PBEsol run on tetragonal Fe5GaAl2 (P4/mmm) finished: ρ = 7.464 g/cc, average distance from each atom to its closest neighbor = 2.440 Å, cell parameter a = 5.638 Å, lattice parameter c = 5.641 Å
r²SCAN run on hexagonal Sc3CoPb3Ge2 (P-62m) finished: ρ = 8.303 g/cc, average distance from each atom to its closest neighbor = 2.842 Å, cell parameter a = 7.476 Å, lattice parameter c = 3.969 Å, mean distance d_avg of the 12 nearest atoms from the Pb site = 3.111 Å
r²SCAN run on CsCl-type FeCo finished: ρ = 8.338 g/cc, average distance from each atom to its closest neighbor = 2.458 Å, cell parameter a = 2.838 Å, mean distance d_avg of the 12 nearest atoms from the Fe site = 2.585 Å; vs expt.: density = 8.2 g/cm³ (wairauite), a = 2.86 Å (wairauite)
r²SCAN run on orthorhombic Y2ScAlN4 (Pmmm) finished: ρ = 5.040 g/cc, average distance from each atom to its closest neighbor = 2.293 Å, cell parameter a = 3.289 Å, unit-cell parameter b = 4.663 Å, lattice parameter c = 6.568 Å, mean distance d_avg of the 6 nearest atoms from the Al site = 2.284 Å
PBEsol run on tetragonal CrPd8 (I4/mmm), spins alternating (101) planes finished: ρ = 11.63 g/cc, average distance from each atom to its closest neighbor = 2.689 Å
r²SCAN run on orthorhombic Zr3Co3Zn2Hg (Amm2), Pm order with 50% unlike pairs finished: ρ = 8.931 g/cc, average distance from each atom to its closest neighbor = 2.592 Å, cell parameter a = 6.592 Å, unit-cell parameter b = 12.33 Å, lattice parameter c = 7.152 Å
r²SCAN+D3(BJ) run on trigonal V4S5Se2Te (P3m1) finished: ρ = 4.723 g/cc, average distance from each atom to its closest neighbor = 2.417 Å, cell parameter a = 3.260 Å, lattice parameter c = 24.82 Å, mean distance d_avg of the 6 nearest atoms from the V site = 2.432 Å
PBEsol run on CaIrRhO6 (P-31m) finished: ρ = 6.320 g/cc, average distance from each atom to its closest neighbor = 1.990 Å, cell parameter a = 5.210 Å, lattice parameter c = 9.638 Å, mean distance d_avg of the 6 nearest atoms from the Ca site = 2.373 Å
r²SCAN run on monoclinic Ba2P2O7 (barium pyrophosphate) (C2/m) finished: ρ = 4.075 g/cc, average distance from each atom to its closest neighbor = 1.734 Å, cell parameter a = 7.475 Å, unit-cell parameter b = 10.08 Å, lattice parameter c = 4.901 Å, conventional-cell β = 98.26 °; vs expt.: Ba2P2O7 (orthorhombic, Pnma): density = 3.9 g/cm³ (293 K)
PBEsol run on trigonal AgLi2LaBi2 (P-3m1) finished: ρ = 8.040 g/cc, average distance from each atom to its closest neighbor = 2.909 Å, cell parameter a = 4.681 Å, lattice parameter c = 7.386 Å, mean distance d_avg of the 14 nearest atoms from the Ag site = 3.165 Å
r²SCAN run on Pb3Zn5S6Te2 (P3m1) finished: ρ = 5.397 g/cc, average distance from each atom to its closest neighbor = 2.495 Å, cell parameter a = 4.046 Å, lattice parameter c = 30.30 Å, mean distance d_avg of the 4 nearest atoms from the Pb site = 2.881 Å
HSE06 run on BiTlF6 (Fm-3m), +2.4% uniaxial strain along [001] finished: ρ = 4.988 g/cc, average distance from each atom to its closest neighbor = 2.185 Å, d_min(F–first shell) = 2.157 Å, maximum distance from F to its first-shell neighbors = 2.299 Å, average lateral strain = -0.231 %
r²SCAN run on trigonal Au7Mn2 (P-31m) (remark: not the ground state) finished: ρ = 15.90 g/cc, average distance from each atom to its closest neighbor = 2.773 Å, cell parameter a = 5.144 Å, lattice parameter c = 6.785 Å, mean distance d_avg of the 12 nearest atoms from the Mn site = 2.868 Å
PBEsol run on tetragonal LaRuMnSi2 (I-4m2) finished: ρ = 6.843 g/cc, average distance from each atom to its closest neighbor = 2.546 Å, cell parameter a = 4.059 Å, lattice parameter c = 10.35 Å, mean distance d_avg of the 4 nearest atoms from the Mn site = 2.393 Å
HSE06 run on CsPbBr3 (R-3c) finished: ρ = 4.636 g/cc, average distance from each atom to its closest neighbor = 3.146 Å, cell parameter a = 8.449 Å, lattice parameter c = 20.16 Å, minimum pair distance r_min around Pb sites = 3.009 Å; vs expt.: CsPbBr3 (orthorhombic, Pnma): density = 4.87 g/cm³ (300 K)
PBEsol run on rhombohedral IrAsF6 (R-3) finished: ρ = 5.899 g/cc, average distance from each atom to its closest neighbor = 2.011 Å, cell parameter a = 5.135 Å, lattice parameter c = 14.10 Å, mean distance d_avg of the 6 nearest atoms from the As site = 2.057 Å
r²SCAN+D3(BJ) run on monoclinic C6Cl4BrNO (P21) finished: ρ = 2.350 g/cc, average distance from each atom to its closest neighbor = 1.502 Å, cell parameter a = 8.181 Å, unit-cell parameter b = 3.806 Å, lattice parameter c = 14.72 Å, conventional-cell β = 93.50 °
r²SCAN run on hexagonal CoNiPd2 (P-6m2) finished: ρ = 10.47 g/cc, average distance from each atom to its closest neighbor = 2.605 Å, cell parameter a = 2.677 Å, lattice parameter c = 16.90 Å, mean distance d_avg of the 12 nearest atoms from the Pd site = 2.647 Å
r²SCAN run on MoRu12 (Im-3), +1.5% biaxial strain in the (001) plane finished: ρ = 11.56 g/cc, average distance from each atom to its closest neighbor = 2.584 Å, d_min(Mo–first shell) = 2.638 Å, maximum distance from Mo to its first-shell neighbors = 2.694 Å, εzz (z normal to the (001) plane) = -1.198 %
PBEsol run on tetragonal Np2Rh2Sn (P4/mbm) finished: ρ = 13.37 g/cc, average distance from each atom to its closest neighbor = 2.766 Å, cell parameter a = 7.436 Å, lattice parameter c = 3.589 Å, mean distance d_avg of the 4 nearest atoms from the Sn site = 2.878 Å
r²SCAN run on Sn3ZrO (Pm-3m) finished: ρ = 7.545 g/cc, average distance from each atom to its closest neighbor = 2.530 Å, cell parameter a = 4.672 Å, mean distance d_avg of the 2 nearest atoms from the Sn site = 2.336 Å
PBEsol run on cubic Li2RhGa (F-43m), +1.2% biaxial strain in the (001) plane finished: ρ = 5.840 g/cc, average distance from each atom to its closest neighbor = 2.583 Å, d_min(Li–first shell) = 2.583 Å, maximum distance from Li to its first-shell neighbors = 2.583 Å, εzz (z normal to the (001) plane) = -1.427 %
r²SCAN run on rhombohedral In2Ga3As2Sb3 (R3m) finished: ρ = 5.496 g/cc, average distance from each atom to its closest neighbor = 2.612 Å, cell parameter a = 4.331 Å, lattice parameter c = 53.22 Å, mean distance d_avg of the 4 nearest atoms from the As site = 2.606 Å
r²SCAN run on rhombohedral YTlSe2 (R-3m) finished: ρ = 6.428 g/cc, average distance from each atom to its closest neighbor = 2.991 Å, cell parameter a = 4.170 Å, lattice parameter c = 23.23 Å, mean distance d_avg of the 6 nearest atoms from the Y site = 2.880 Å; vs expt.: a = 4.2, c = 23.26 Å (α-NaFeO2 type); YTlSe2 (monoclinic): density = 6.34 g/cm³ (X-ray)
r²SCAN run on rhombohedral BiCrO3 (bismuth chromite) (R3c) (remark: not the ground state) finished: ρ = 8.559 g/cc, average distance from each atom to its closest neighbor = 2.051 Å, cell parameter a = 5.536 Å, lattice parameter c = 13.55 Å, mean distance d_avg of the 6 nearest atoms from the Cr site = 2.001 Å; vs expt.: BiCrO3 (perovskite, C2/c): density = 8.715 g/cm³ (from unit-cell volume)
r²SCAN run on rhombohedral Fr4ZnP2 (R-3m) finished: ρ = 5.330 g/cc, average distance from each atom to its closest neighbor = 3.054 Å, cell parameter a = 6.294 Å, lattice parameter c = 27.77 Å, mean distance d_avg of the 2 nearest atoms from the Zn site = 2.202 Å
r²SCAN run on hexagonal BaMgGa4 (P6/mmm) finished: ρ = 5.340 g/cc, average distance from each atom to its closest neighbor = 2.842 Å, cell parameter a = 4.549 Å, lattice parameter c = 7.644 Å, mean distance d_avg of the 14 nearest atoms from the Ba site = 3.597 Å
rev-vdW-DF2 run on rhombohedral In2S2Te (R3m) finished: ρ = 5.543 g/cc, average distance from each atom to its closest neighbor = 2.727 Å, cell parameter a = 3.911 Å, lattice parameter c = 28.58 Å, mean distance d_avg of the 6 nearest atoms from the In site = 2.785 Å
HSE06 run on orthorhombic Ba4YBiO8 (Cmmm) finished: ρ = 6.568 g/cc, average distance from each atom to its closest neighbor = 2.251 Å, cell parameter a = 6.042 Å, unit-cell parameter b = 13.46 Å, lattice parameter c = 6.064 Å, mean distance d_avg of the 6 nearest atoms from the Bi site = 2.087 Å
PBEsol run on cubic CuHf (Pm-3m) finished: ρ = 12.26 g/cc, average distance from each atom to its closest neighbor = 2.772 Å, cell parameter a = 3.200 Å, mean distance d_avg of the 8 nearest atoms from the Hf site = 2.772 Å
r²SCAN run on La2GaAl2Sn (P-6m2), P-6m2 order with 62% unlike pairs finished: ρ = 5.596 g/cc, average distance from each atom to its closest neighbor = 2.810 Å, cell parameter a = 8.900 Å, lattice parameter c = 9.000 Å
r²SCAN run on tetragonal SrPbIn2Al2Te8 (P422) finished: ρ = 5.381 g/cc, average distance from each atom to its closest neighbor = 2.791 Å, cell parameter a = 8.361 Å, lattice parameter c = 7.060 Å, mean distance d_avg of the 8 nearest atoms from the Pb site = 3.460 Å